| compound | symmetry | system | method | remark | result |
|---|---|---|---|---|---|
| K1 N2 Nb1 | Fd-3m | - | DFT-HSE06 | - | mass density 3.114 g/cm3; mean nearest-neighbour (NN) spacing 2.342 Å; unit-cell parameter a 8.805 Å; avg. NN distance at the Nb site (4 neighbors) 1.906 Å |
| Mg2Cd6S7Se | P3m1 | - | SevenNet-0 (machine-learned potential) | - | lowest optical phonon frequency at Γ (imaginary shown as negative) 18.83 cm^-1 |
| La2NiO4 | I4/mmm | +1.8% shear strain between [100] and [001] | DFT-r2SCAN | not the ground state | magnetization M 0.28 μ_B/atom |
| Co4Pd4PtCu4 | I4/m | - | PET-OMat-S (machine-learned potential) | - | C44 86.49 GPa; νH 0.342; polycrystalline longitudinal sound velocity 4.739 km s⁻¹; aggregate shear-wave velocity VS 2.324 km s⁻¹; elastic Debye temperature θD 329.4 K |
| LuNbCo4 | F-43m | - | WC | - | density of states within about 0.2 eV of the Fermi energy 1.304 states/eV per atom |
| Ca2V3O8 | C2/m | - | DFT-PBEsol | doubtful: a reported test of magnetic order or of stability may not show what is said of it | magnetization M 0.08 μ_B/atom |
| Ag2 Te3 | R-3m | - | r2SCAN+D3(BJ)-ATM+SOC | - | volume 25.6 Å³/atom |
| Ni1 Pt1 Ru6 | P4/nmm | - | SevenNet-0 (machine-learned potential) | without LO-TO splitting | ω_max(Γ) 229 cm^-1 |